DFT results

Compound  Case  Functional  Remark  Result
clean (010) surface of β-Ga<sub>2</sub>O<sub>3</sub>  surface Ga atom (bonded to 4 O; 0.7 Å below the adsorbate-free surface's top heavy atom) beside reacted EtSH (split into C2H5S (on Ga) and H (on O)), at a coverage of 0.73/nm²  HSE06 ΔSCF on r2SCAN+rVV10 geometries  its lab check passed, but had no case like this; the surface is metastable, as it has a lower form; other products may be lower  E<sub>B</sub>(Ga 2p3/2) − E<sub>B</sub>(substrate Ga 2p3/2) 1.01 eV
GaN(10-10), with one F on each top Ga and one H on each top N  surface Ga atom (bonded to 4 N; 2.5 Å below the surface's top heavy atom; one of 6 alike)  r2SCAN ΔSCF on r2SCAN+rVV10 geometries  its lab check passed, but had no case like this  E<sub>B</sub>(Ga 2p3/2) − E<sub>B</sub>(substrate Ga 2p3/2) 0.30 eV; Ga 2p3/2 BE shift from the substrate line (initial-state part only) 0.07 eV; Ga 2p3/2 XPS shift due to final-state effects, measured from the substrate's own peak 0.23 eV